First-principles data

[RPBE on r2SCAN geometries] Ta-site Ag in amorphous TaB2, avg. over sites (remark: not checked against measurements; a learned potential made the glass; only 2 sites gave a value; sites were chosen for an easy hop of the host's atom): attractive interaction energy with a neighbouring Ta vacancy (negative if repulsive) = 0.25 eV
[r2SCAN] Be on Ta's site in amorphous Ir45Ta55, mean over sites (remark: not checked against measurements; a learned potential made the glass; only 2 sites gave a value; sites were chosen for an easy hop of the host's atom): attractive interaction energy with a neighbouring Ta vacancy (negative if repulsive) = -0.90 eV, jump barrier into an adjacent tantalum vacancy = 0.43 eV